| compound | system | theory | remark | result |
|---|---|---|---|---|
| reaction Ru(EtCp)(dmpd)* + O* → Ru(cyclo[C(CH2CH3)CCHCHCH])(dmpd)* + OH* on Ru(10-15) | dmpd: 2,4-dimethylpentadienyl | harmonic transition-state theory on rev-vdW-DF2 | this method missed its lab check on barriers; the barrier may be far too high, as the path may not begin at the reactant's lowest pose | log10 of the forward reaction rate per site in s⁻¹ at unit coverages and 200 °C -0.8; log10 of the forward reaction rate per site in s⁻¹ at unit coverages and 300 °C 1.7; log10 of the forward reaction rate per site in s⁻¹ at unit coverages and 400 °C 3.4 |
| oxygen-assisted abstraction NH3* + O* → NH2* + OH* on Ir(111) precovered with 9.7 O per nm² | supercell area of 1.03 nm² | harmonic transition-state theory on optB88-vdW//rev-vdW-DF2 | the same calculation in rev-vdW-DF2 missed its lab check on clean surfaces' barriers; the layer rearranges into a higher form than its reference, and a lower one may exist; the search may have missed a lower arrangement of the layer | log10 of the forward reaction rate per site in s⁻¹ at unit coverages and 200 °C 7.1; log10 of the forward reaction rate per site in s⁻¹ at unit coverages and 300 °C 8.2; log10 of the forward reaction rate per site in s⁻¹ at unit coverages and 400 °C 8.9; log10 of the reverse rate constant in s⁻¹ at 300 °C, per site at unit coverages 12.9 |
| surface step H2* + F* → HF* + H* on an Rh(111) slab carrying 11.9 preadsorbed F atoms per nm² | supercell area of 1.01 nm² | harmonic transition-state theory on RPBE//rev-vdW-DF2 | - | log10 of the forward reaction rate per site in s⁻¹ at unit coverages and 200 °C 11.4; log10 of the forward reaction rate per site in s⁻¹ at unit coverages and 300 °C 11.6; log10 of the forward reaction rate per site in s⁻¹ at unit coverages and 400 °C 11.7 |
| reaction Mo(PhEt)2* → Mo(cyclo[C(CHCH3)CHCHCHCHCH])(PhEt)* + H* on Mo(321) precovered with 0.6 PhEt per nm² | 1.67 nm² cell, PhEt: ethylbenzene | harmonic transition-state theory on RPBE//rev-vdW-DF2 | an adsorbate's ring lies on the surface, and has nearly left its metal; may be too fast, as any rise to the separated fragments isn't counted | log10 of the forward rate coefficient in s⁻¹ at 200 °C 3.6; log10 of the forward rate coefficient in s⁻¹ at 300 °C 5.1; log10 of the forward rate coefficient in s⁻¹ at 400 °C 6.2 |